HISS gives interstitial H near the interface of SiO2 with GaN of either polarity (in the GaN layer, 5.0 Å from its Ga-polar (0001) boundary with SiO2 (interface 1), +1 state bonded to 1 N, -1 state to 3 Ga) (remark: one site in one model; one charge is only metastable; the same calculation in HSE06 missed its lab check) a transition level above valence band of GaN (+1/0) of 4.30 eV. HISS gives an H interstitial near where Al2O3 meets the (0001) face of GaN (0.6 Å into amorphous Al2O3 from interface 1, Ga face (0001) of GaN against Al2O3, bonded to 1 O at charge +1 and to 1 Al at charge -1) (remark: one site in one model; a metastable level in HSE06; its depth differs with its charge; the same calculation in HSE06 missed its lab check) a transition level above valence band of GaN (0/-1) of 1.43 eV.